First-principles data

Formula & Space group & Case & Theory & Remark & Result \\
\hline
amorphous HfO2 with 6.7 OH per nm² & - & reaction [C4H9S]* + Hf(MeCp)2Me(OMe) → Me* + [C4H9S]Hf(MeCp)2(OMe) (Hf(MeCp)2Me(OMe) = methoxo(methyl)bis(methylcyclopentadienyl)hafnium) at a full inhibitor layer of butanethiol (bound by BuSH + OH* → C4H9S* + H2O; 3.3 per nm²), less one molecule per cell,, 1.19 nm² cell, gas at 10 Pa & transition-state theory on rev-vdW-DF2//r²SCAN+rVV10 & not checked against measurements; one patch of a glass that a learned potential made; with estimated vibrations & log10 of the rate constant from the adsorbed state in s⁻¹ at 250 °C -4.0 \\
dinickel silicide & Pnma & off-center substitutional O at the Ni site, the 4c Ni site whose nearest neighbor is Si at 2.29 Å & PBEsol + defect scattering theory & not checked against measurements; another form has nearly the same energy & average residual resistivity per at.% over crystal directions, dilute limit 32.8 μΩ cm per at.% \\
single gas-phase pair of neutral Cu and Pb atoms & - & lowest electronic state found, positive if the Pb end is positive & scalar-relativistic r²SCAN & - & μ(R = 0.8 Å) -0.36 D; μ(R = 0.9 Å) 0.68 D; μ(R = 1 Å) 0.06 D; μ(R = 1.1 Å) 0.24 D; μ(R = 1.2 Å) 0.45 D; μ(R = 1.3 Å) 0.50 D \\
amorphous Al$_{2}$O$_{3}$ surface carrying 7.2 × 10¹⁴ OH/cm² & - & band of the Al-O stretch of OH bonded to Al (mixed with the bend of OH bonded to Al; motion of the slab's own bonds; the 2nd highest in wavenumber of 3 such; one mode per cell), 1.1 nm² cell & GGA-PBEsol & not checked against measurements; one small patch, and a learned potential made the glass & out-of-plane IR intensity per cell 0.6 km/mol \\
amorphous In-Ga-Zn oxide (In:Ga:Zn = 3:1:2) & - & nearest metal to an H on metal at an O vacancy holding one H (charge +1) & LAK ΔSCF on r²SCAN geometries & not checked against measurements; a learned potential made the glass; without the cell's charged background, about 0.2 eV higher per unit of positive charge; some sites include a lasting rearrangement of the glass & Zn 2p XPS binding-energy shift from the element's average in the defect-free film (mean over 8 Zn-occupied sites) 0.29 eV; Zn 2p CLS (min. of 8 Zn sites, site BE minus average Zn BE in the defect-free film) 0.01 eV; shift in Zn 2p core-electron binding energy (ΔCEBE) from the Zn average of the film without defects, maximum of 8 zinc sites 0.58 eV \\
splitting of surface-bound SiN into adsorbed nitrogen and silicon atoms on Al/Ir-terminated IrAl(110) & - & - & RPBE//rev-vdW-DF2 & - & E$_{a}$ from the adsorbed reactant 0.75 eV \\
gas-phase reaction SnMe3(CF3) → SnMe2(CF3) + Me & - & - & PBE0-D3(BJ) & - & Sn-C bond length to the leaving ligand in the reactant 2.138 Å; total bond order to the leaving ligand (Wiberg-Mayer analysis) 0.89; relaxed force constant of the breaking bond 218 N/m; sum of Bader atomic charges over the leaving ligand in the reactant -0.36 e; electronic dissociation energy to unrelaxed fragments 333 kJ mol⁻¹ \\
F_i in amorphous InGaZnO$_{4}$ generated with a cooling rate of 270 K/ps & - & at a site where it rests at charge -1 as a fluoride ion, with F bonded to In at 2.12 Å, In at 2.21 Å, Fermi level at the conduction band minimum, against ½F2 & DD-PBE0 & a learned potential made the glass; not checked against measurements; one site in one model & formation energy in charge state -1 -3.78 eV \\
dissociative ionization of gas-phase Si(O)HBr by electron impact to give SiOBr⁺ + H + 2e⁻ & - & - & B2GP-PLYP-D3(BJ)//ωB97X-D3(BJ) & not checked against measurements & thermodynamic threshold (T = 0 K) 12.40 eV \\
an O vacancy with 2 N in place of 2 O beside it near the interface of amorphous SiO2 on amorphous InGaZnO4 & - & 1.2 Å into the amorphous InGaZnO4 from interface 2 & r²SCAN & one site in one model; the glass itself may hold the carrier; the same calculation in HSE06 missed its lab check & E$_{t}$ − E$_{v}$ (+1/0), a-InGaZnO$_{4}$ 0.19 eV \\
R3m-structured InGaZnO$_{4}$ with 7.7×10²⁰ Ge atoms per cubic centimeter in place of 6.25% of its Zn atoms & - & crystal with Ga and Zn in separate layers, periodic array of neutral dopants, at the undoped r2SCAN lattice, no spin-orbit coupling & r²SCAN & not checked against measurements & M$_{rms}$·V$_{cell}$ for dopant scattering of electrons (q = 0.60 Å⁻¹, states 1.09 eV from E$_{c}$) 63 eV Å³ \\
AlH$_{2}$(CH$_{3}$CH(CH$_{3}$)O)* → AlH$_{2}$* + CH$_{3}$CH(CH$_{3}$)O* on the Al-terminated Al$_{3}$Ti(110) surface & - & - & harmonic transition-state theory on r²SCAN+rVV10//rev-vdW-DF2 & the same calculation in rev-vdW-DF2 missed its lab check on barriers & 200 °C forward rate constant, log10(k/s⁻¹) 7.3; 300 °C forward rate constant, log10(k/s⁻¹) 8.3; 400 °C forward rate constant, log10(k/s⁻¹) 8.9; base-10 logarithm of the per-site reverse rate constant in s⁻¹ at 300 °C and unit coverages 11.6; log₁₀ of the surface reaction probability per collision from the gas phase at 300 °C 0.0 \\